Simulation summary

Rb2CuAuI6 (space group C2/m)
functional: r²SCAN+rVV10
mean atomic volume: 38.3 Å³ per atom

CaAl3 (space group R-3m)
functional: DFT-r2SCAN
imaginary dielectric function ε_2 (interband only) at 0.5 eV: 118
imaginary dielectric function ε_2 (interband only) at 0.75 eV: 92
imaginary dielectric function ε_2 (interband only) at 1 eV: 53
imaginary dielectric function ε_2 (interband only) at 1.25 eV: 43
imaginary dielectric function ε_2 (interband only) at 1.5 eV: 32
imaginary dielectric function ε_2 (interband only) at 2 eV: 24